Calculated properties

formula	functional	remark	log10 k (through-sheet barrier-crossing rate k in s⁻¹ per opening, from gas at 1 bar, 25 °C)	common logarithm of the kinetic prefactor in s⁻¹ for transmission through one opening from gas at 1 bar and 25 °C	log10 k (through-sheet barrier-crossing rate k in s⁻¹ per opening, from gas at 1 bar, 400 °C)	common logarithm of the kinetic prefactor in s⁻¹ for transmission through one opening from gas at 1 bar and 400 °C
one Ar guest atom on free-standing monolayer 1H-MoSe2 in which one Se of the top face is swapped for O	transition-state theory on r²SCAN+rVV10	not checked against measurements; bonds of the sheet break open; new bonds form within the sheet; assumes that the spin changes freely; rough, by a factor of ten or more; no tunnelling	-138.1	5.5	-57.9	5.8